Formula, Symmetry, System, Theory, Calculated lowest direct bandgap [eV], Hole eff. mass (directional harmonic avg.) [m₀], E(ε) − E(0) [meV atom⁻¹], Mean in-plane normal stress in the tension-positive convention [GPa]
LiSb3O4Br2, "Amm2, orthorhombic", -1% biaxial strain in the (100) plane, HSE06 hybrid DFT, 3.539, 0.790, 1.393, -1.317